Computed values

HISS run on single Si vacancy in the near-interface region of HfO2 on (001)-oriented Si, in Si, d = 8.5 Å from interface 1 (top Si(001) face/HfO2), site CN = 4 (Si) (remark: one site in one model; one charge is only metastable; the same calculation in HSE06 missed its lab check) finished: Fermi energy relative to the Si VBM at which charge states +2 and +1 are equally stable = -0.08 eV